- rhombohedral CoBaC2O6 (No. 166): PBEsol ΔHf -1.7 eV atom⁻¹
- cubic AlPd7 (No. 225): RPA@r2SCAN ΔHf -0.4 eV atom⁻¹
- rhombohedral In4Ga3As4Sb3 (No. 160): r2SCAN ΔHf -0.3 eV atom⁻¹
- Ti4MnCu3 (P4/mmm): PBEsol ΔHf -0.1 eV atom⁻¹
- monoclinic SnHf2Te6 (No. 12): rVV10 ΔHf -0.5 eV atom⁻¹
- orthorhombic Pr5P4S (No. 71): PBEsol ΔHf -1.6 eV atom⁻¹
- CdSiP2 chalcopyrite: r2SCAN ΔHf -0.3 eV atom⁻¹ [lab value: formation enthalpy = -108.8 kJ/mol]
- rhombohedral BiInK2I6 (No. 146): mBEEF (remark: doubtful: it includes the strain energy of another functional's geometry) ΔHf -1.1 eV atom⁻¹
- Pd2Te3 (R-3m): rev-vdW-DF2 ΔHf -0.3 eV atom⁻¹
- Pt3AgCu4 (Pmm2): SG4 ΔHf -0.1 eV atom⁻¹
- orthorhombic MoCa2SrN4 (No. 31): PBEsol ΔHf -1.0 eV atom⁻¹
- cubic Pt4MnSc (No. 216): LDA (remark: doubtful: it includes the strain energy of another functional's geometry) ΔHf -0.4 eV atom⁻¹
- TiMo2TaS8 (P-6m2): vdW-DF3-opt1 ΔHf -1.2 eV atom⁻¹
- CdAl7 (Fm-3m): PBEsol ΔHf 0.1 eV atom⁻¹
- monoclinic NbAs2 (No. 12), starting from the C2 structure: LDA (remark: doubtful: it includes the strain energy of another functional's geometry) ΔHf -0.6 eV atom⁻¹
- hexagonal TiHfAsSb (No. 186): PBEsol ΔHf -0.7 eV atom⁻¹